First-principles data

We ran PBEsol ΔSCF on r²SCAN+rVV10 geometries on a C atom (in C5H15N2Si; bonded to 3 H and N; one of 4 alike) of the adsorbed product of the step O-H* + SiMe2(NMe2)2 → O-SiMe(NMe2)2* + CH4 on α-cristobalite SiO2(101) with 4.9 single silanols per nm² (coverage 0.61 per nm²) (remark: its lab check passed, but had no case like this; the product may have lower forms) and found that its core-level C 1s binding energy (from the vacuum level of the adsorbate-free surface, calibrated to one measured line) is 291.05 eV.